Calculated properties

SCAN gives tetragonal potassium superoxide (I4/mmm) a spin moment of O of 0.34 μB.